Calculated properties

- BaLa4Se5 [C2/m]: r²SCAN+rVV10 elastic constant (C46) -21.8 GPa
- ScSb3S6 [P21/m]: r²SCAN+rVV10 elastic constant (C44) 21.0 GPa, elastic constant (C55) 18.4 GPa, elastic constant (C66) 23.1 GPa, elastic constant (C15) 6.8 GPa, elastic constant (C25) 6.3 GPa, elastic constant (C35) 0.4 GPa
- Pd$_2$Zn$_6$Al [C2/m]: r2SCAN meta-GGA elastic constant (C11) 178 GPa, elastic constant (C12) 81.4 GPa, elastic constant (C13) 86.4 GPa, elastic constant (C22) 183 GPa, elastic constant (C23) 66.9 GPa, elastic constant (C33) 143 GPa
- Ba2Pt2Al [R-3m]: r²SCAN+rVV10 (remark: elastically unstable) elastic constant (C11) 77.2 GPa, elastic constant (C12) 29.3 GPa, elastic constant (C13) 4.8 GPa, elastic constant (C33) 30.1 GPa, elastic constant (C44) -1.6 GPa, elastic constant (C14) 0.7 GPa
- Sr$_2$PdIn$_3$ [P6$_3$/mmc]: r2SCAN meta-GGA elastic constant (C11) 84.1 GPa, elastic constant (C12) 30.7 GPa, elastic constant (C13) 31.1 GPa, elastic constant (C33) 103 GPa, elastic constant (C44) 29.8 GPa
- PbC$_2$O$_4$ [P$\bar{1}$]: r²SCAN+rVV10 elastic constant (C24) 19.9 GPa, elastic constant (C25) 0.3 GPa, elastic constant (C26) -21.2 GPa, elastic constant (C34) 0.1 GPa, elastic constant (C35) 6.4 GPa, elastic constant (C36) -1.0 GPa
- NaGa$_4$ [I4/mmm]: r2SCAN meta-GGA elastic constant (C11) 82.7 GPa, elastic constant (C12) 34.3 GPa, elastic constant (C13) 25.0 GPa, elastic constant (C33) 138 GPa, elastic constant (C44) 22.2 GPa, elastic constant (C66) 20.0 GPa
- Rb$_5$NpO$_6$ [C2/m]: r2SCAN meta-GGA elastic constant (C11) 70.6 GPa, elastic constant (C12) 28.9 GPa, elastic constant (C13) 21.9 GPa, elastic constant (C22) 62.9 GPa, elastic constant (C23) 9.5 GPa, elastic constant (C33) 71.8 GPa
- AgCuSbS$_4$ [Imma]: r2SCAN meta-GGA elastic constant (C11) 111 GPa, elastic constant (C12) 36.4 GPa, elastic constant (C13) 52.0 GPa, elastic constant (C22) 136 GPa, elastic constant (C23) 56.5 GPa, elastic constant (C33) 72.6 GPa
- CaFeO(AsO4) [P212121]: r²SCAN+U elastic constant (C44) 48.6 GPa, elastic constant (C55) 46.4 GPa, elastic constant (C66) 39.9 GPa
- Ba$_{20}$Ta$_8$O$_{39}$ [C2]: r2SCAN meta-GGA elastic constant (C46) -2.4 GPa
- Sb4O2S3 [P-1]: r²SCAN+rVV10 elastic constant (C24) -5.4 GPa, elastic constant (C25) 4.0 GPa, elastic constant (C26) -0.1 GPa, elastic constant (C34) 2.2 GPa, elastic constant (C35) 0.6 GPa, elastic constant (C36) 1.0 GPa
- VPO$_4$ [Pnma]: r²SCAN+U elastic constant (C11) 170 GPa, elastic constant (C12) 0.8 GPa, elastic constant (C13) 67.7 GPa, elastic constant (C22) 132 GPa, elastic constant (C23) 12.5 GPa, elastic constant (C33) 148 GPa
- FeNbTe$_2$ [P2$_1$/c]: r²SCAN+rVV10 elastic constant (C11) 43.1 GPa, elastic constant (C12) 8.3 GPa, elastic constant (C13) 14.4 GPa, elastic constant (C22) 103 GPa, elastic constant (C23) 20.7 GPa, elastic constant (C33) 133 GPa
- Rh$_2$TaGa [I4/mmm]: r2SCAN meta-GGA elastic constant (C11) 303 GPa, elastic constant (C12) 224 GPa, elastic constant (C13) 188 GPa, elastic constant (C33) 384 GPa, elastic constant (C44) 80.1 GPa, elastic constant (C66) 177 GPa
- CaAg$_2$Au$_4$Sn [R$\bar{3}$m]: r2SCAN meta-GGA (remark: elastically unstable) elastic constant (C11) 114 GPa, elastic constant (C12) 81.7 GPa, elastic constant (C13) 64.0 GPa, elastic constant (C33) 144 GPa, elastic constant (C44) -4.0 GPa, elastic constant (C14) -5.3 GPa
- Ba$_6$PdAu [R$\bar{3}$]: r2SCAN meta-GGA elastic constant (C15) -0.6 GPa
- Y2RuSi2 [C2/m]: r2SCAN meta-GGA elastic constant (C44) 73.0 GPa, elastic constant (C55) 55.1 GPa, elastic constant (C66) 85.8 GPa, elastic constant (C15) -14.4 GPa, elastic constant (C25) -3.6 GPa, elastic constant (C35) 8.4 GPa
- Y$_4$RhGa [C2/c]: r2SCAN meta-GGA elastic constant (C11) 103 GPa, elastic constant (C12) 32.2 GPa, elastic constant (C13) 28.8 GPa, elastic constant (C22) 90.8 GPa, elastic constant (C23) 27.7 GPa, elastic constant (C33) 107 GPa
- YNb2Pd9 [I4/mmm]: r2SCAN meta-GGA elastic constant (C11) 245 GPa, elastic constant (C12) 152 GPa, elastic constant (C13) 139 GPa, elastic constant (C33) 250 GPa, elastic constant (C44) 89.3 GPa, elastic constant (C66) 108 GPa
- ErWO$_4$Cl [C2/m]: r2SCAN meta-GGA (remark: elastically unstable) elastic constant (C46) 8.3 GPa
- ScNb$_2$Ga$_2$ [P4/mbm]: r2SCAN meta-GGA elastic constant (C11) 254 GPa, elastic constant (C12) 63.2 GPa, elastic constant (C13) 102 GPa, elastic constant (C33) 213 GPa, elastic constant (C44) 116 GPa, elastic constant (C66) 86.8 GPa
- La$_8$CoRh$_2$ [C2/m]: r2SCAN meta-GGA elastic constant (C46) -0.6 GPa
- Mg$_2$GaVN$_4$ [Pmn2$_1$]: r2SCAN meta-GGA elastic constant (C44) 78.3 GPa, elastic constant (C55) 74.0 GPa, elastic constant (C66) 52.4 GPa
- Y$_4$SiSb$_2$ [I$\bar{4}$2d]: r²SCAN+rVV10 elastic constant (C11) 148 GPa, elastic constant (C12) 42.1 GPa, elastic constant (C13) 31.8 GPa, elastic constant (C33) 131 GPa, elastic constant (C44) 28.6 GPa, elastic constant (C66) 37.9 GPa
- Mn$_2$GaCr$_3$O$_8$ [R$\bar{3}$m]: r²SCAN+U elastic constant (C11) 298 GPa, elastic constant (C12) 144 GPa, elastic constant (C13) 123 GPa, elastic constant (C33) 308 GPa, elastic constant (C44) 60.3 GPa, elastic constant (C14) 20.2 GPa
- Fe$_2$Pd$_6$Al [Fmmm]: r2SCAN meta-GGA elastic constant (C11) 239 GPa, elastic constant (C12) 166 GPa, elastic constant (C13) 107 GPa, elastic constant (C22) 186 GPa, elastic constant (C23) 165 GPa, elastic constant (C33) 236 GPa
- Zr$_6$TiIn$_5$ [P2/m]: r2SCAN meta-GGA elastic constant (C44) 43.2 GPa, elastic constant (C55) 32.6 GPa, elastic constant (C66) 60.1 GPa, elastic constant (C15) -21.5 GPa, elastic constant (C25) 8.4 GPa, elastic constant (C35) 10.9 GPa
- C$_{20}$H$_{24}$N$_2$O$_{10}$ [P$\bar{1}$]: r²SCAN+rVV10 elastic constant (C45) 6.8 GPa, elastic constant (C46) -0.3 GPa, elastic constant (C56) -2.0 GPa
- La$_5$RuTe$_4$ [I4/m]: r²SCAN+rVV10 elastic constant (C16) 13.7 GPa
- Ag$_7$Sb [Fm$\bar{3}$m]: r2SCAN meta-GGA elastic constant (C11) 108 GPa, elastic constant (C12) 84.7 GPa, elastic constant (C44) 36.7 GPa
- La4GaBiN [Cmcm]: r²SCAN+rVV10 elastic constant (C44) 13.4 GPa, elastic constant (C55) 38.2 GPa, elastic constant (C66) 22.5 GPa